cubic ScAl₃ (110)/orthorhombic Ca₂SiO₄ (100) by r2SCAN+rVV10 (remark: this method failed a lab check: work of separation) -> work of separation 1.10 J/m²